DFT results

Within PBEsol, an In-on-Sn substitution in tetragonal ordered Sn<sub>0.5</sub>Si<sub>0.5</sub>O<sub>2</sub> (space group P-42<sub>1</sub>m, #113) (1 in every 4 substituted) (remark: doubtful) is found to have a net spin moment of the cell of 0.246 μB and a largest spin moment on one atom of 0.035 μB.

Within PBEsol, Sb substituting for Ni in NiO (space group R-3m) (1 in 14) (remark: doubtful: the moment doesn't fit the electron count, so bands are partly filled on this k-mesh) is found to have a net spin moment of the cell of 1.433 μB and a largest spin moment on one atom of 1.290 μB.

Within LDA, the neutral Al vacancy (site 3 of 4) in triclinic Al4 In2 N1 P5 (space group P1, #1) (24 atoms/cell) (remark: doubtful) is found to have a net spin moment of the cell of 0.001 μB and a largest spin moment on one atom of 0.000 μB.

A B-on-Ge substitution (site 2 of 2) in orthorhombic Ge2 O8 Si1 Sn1 (space group Imm2, #44) (25% B substitution) was studied in SCAN (remark: doubtful), where its net spin moment of the cell equals 1 μB.